Calculations on CsBaSb in P63/mmc (temperature: 300) with Boltzmann equation in PET-MAD, on a structure that the potential relaxed and DFT didn't yield an average lattice thermal conductivity at 300 K from the Boltzmann transport equation with a machine-learned potential of 1.04 W/(m K), a κph at 300 K along the most thermally conductive direction, from the BTE using a machine learning potential (MLP) of 1.04 W/(m K), a κL along the lowest-κ direction at 300 K (MLIP, BTE) of 1.03 W/(m K), a max-to-min anisotropy ratio of the phonon thermal conductivity at 300 K from BTE calculations with a machine-learned force field of 1.01, an average lattice thermal conductivity without isotope scattering at 300 K from the Boltzmann transport equation with a machine-learned interatomic potential of 1.04 W/(m K) and a phonon ⟨Γ/ω⟩ at 300 K (MLIP, BTE) of 3.7 %.